First-principles data

compound	symmetry	system	method	remark	result
Ta2RuCo5	Cmmm	-	r2SCAN+rVV10	-	N(E) within ~0.4 eV of EF 0.902 states/eV per atom
(0001)-oriented LuO3Y surface	R-3, No. 148	9.9 Å thick film	HSEsol	-	IP 4.5 eV
(010)-oriented CrF4Na2 surface	P21/c, No. 14	18.7 Å thick film	HSEsol	-	theoretical band gap 3.3 eV
MgSi2SrZn2	C2/m, No. 12	-	DFT-HSE06	-	theoretical band gap 0.0 eV
InPb3Zr5	P63/mcm, No. 193	Cd-for-In substitution, 1 in every 4 substituted	DFT-HSE06	-	N(E) within ~0.4 eV of EF 0.533 states/eV per atom
Ta2Mn3Ge	R-3m	Hf substituting for Ta, 1 in 8	DFT-r2SCAN	-	cell parameter a 4.948 angstrom; unit cell dimension c 12.00 angstrom; ⟨dNN⟩ (dopant site, 16-fold coordination) 2.940 angstrom; change in cell volume per atom 1.671 %
(10-11)-oriented Ag2AuLa6 surface	P-3m1, No. 164	8.5 Å thick film	MS1	-	N(E) within ~0.2 eV of EF 1.237 states/eV per atom
ordered Rb0.75K0.25H	Pm-3m, No. 221	neutral K monovacancy, calculated in a cell of 32 atoms	WC	doubtful: the moment doesn't fit the electron count, so bands are partly filled on this k-mesh	total spin magnetic moment of the cell 0.891 Bohr magnetons; largest single-site spin moment (m_max) 0.067 Bohr magnetons
Se3S5	P1	-	rev-vdW-DF2	doubtful	mh* (harmonic average over directions) 0.913 m₀
La10O3Sn4	I4/mmm, No. 139	Al-for-Sn substitution (9-fold site), 1 in every 8 substituted	DFT (LDA)	doubtful: it includes the strain energy of another functional's geometry	substitution energy 1.4 eV
As3Ga3InP	Pmm2, No. 25	Si-for-Ga substitution (next to 3 As and 1 P), 1 in every 12 substituted	DFT-PBEsol	doubtful	substitution energy 1.3 eV
IrTa3Zr2	P63/mmc, No. 194	neutral Ta monovacancy, calculated in a cell of 36 atoms	r2SCAN+SOC	-	N(E) within ~0.4 eV of EF 0.758 states/eV per atom